First-principles data

## TaNbPt3 (P4mm)
vdW-DF-C09 results
density of states within about 0.2 eV of the Fermi level: 0.567 states/eV per atom

## Pd6Si (P4/mmm), at 6 GPa
LDA results
density of states within about 0.2 eV of the Fermi level: 0.578 states/eV per atom

## HfTiVTe6 (P3m1), (0001) plane strained biaxially by +0.8%
r2SCAN+D3(BJ) results
density of states within about 0.2 eV of the Fermi level: 0.514 states/eV per atom
spin polarisation near the Fermi level: 45.92 %
largest spin moment on one atom: 1.740 μB
energy relative to the unstrained cell: 0.793 meV/atom
mean in-plane stress, positive in tension: 0.603 GPa

## YLiGa (C2/m)
r2SCAN results
density of states within about 0.2 eV of the Fermi level: 0.464 states/eV per atom
shear modulus (Hill average): 24.85 GPa
Young's modulus (Hill average): 64.33 GPa
Poisson's ratio (Hill average): 0.294
longitudinal speed of sound in a polycrystal: 4.393 km/s
transverse speed of sound in a polycrystal: 2.372 km/s

## Ni2Ru7 (Immm)
HSE06 results
density of states within about 0.2 eV of the Fermi level: 0.835 states/eV per atom

## Pb3Bi4 (P-43m), at 2 GPa
SCAN results
density of states within about 0.2 eV of the Fermi level: 0.330 states/eV per atom

## Sr5Ag (P4/mmm), (100) plane strained biaxially by +1%
TM results
density of states within about 0.2 eV of the Fermi level: 1.210 states/eV per atom

## Hf3Ti3GeSi2 (P-62m)
PBEsol results
density of states within about 0.2 eV of the Fermi level: 0.542 states/eV per atom
shear modulus (Hill average): 92.21 GPa
Young's modulus (Hill average): 229.9 GPa
elastic constant C11: 276.5 GPa
elastic constant C12: 81.52 GPa
elastic constant C13: 110.4 GPa